Computed values

r²SCAN+rVV10 gives BePo (beryllium polonide) in P63mc, hexagonal a total magnetic moment per atom of 0.00 μB per atom.

HSE06+D3 gives akimotoite (MgSiO3) in R-3 a total magnetic moment per atom of 0.00 μB per atom.

r2SCAN predicts that Ta4B4Sb in Immm, orthorhombic has a total magnetic moment per atom of 0.00 μB per atom.

r2SCAN predicts that Ti2ScB6 in R-3m, rhombohedral has a total magnetic moment per atom of 0.00 μB per atom.

r²SCAN+rVV10 predicts that VSbO5 in P21/m, monoclinic has a total magnetic moment per atom of 0.00 μB per atom.

HSE06 gives Lu2Ca2O5 in R-3m, rhombohedral a total magnetic moment per atom of 0.00 μB per atom.

r2SCAN predicts that Mo3W10NbAs in P4/nmm, tetragonal has a total magnetic moment per atom of 0.00 μB per atom.

HSE06 predicts that Al4GaAs3P2 in P21, monoclinic has a total magnetic moment per atom of 0.00 μB per atom.

r2SCAN gives Hf2KS4 in Pnma, orthorhombic a total magnetic moment per atom of 0.00 μB per atom.

r²SCAN+rVV10 predicts that NbCrInO7 in P3, trigonal has a total magnetic moment per atom of 0.00 μB per atom.

r2SCAN gives Ti2ZrSc4N8 in Immm, orthorhombic a total magnetic moment per atom of 0.00 μB per atom.

r2SCAN predicts that Ni3Ga2Si3 in R-3m has a total magnetic moment per atom of 0.00 μB per atom.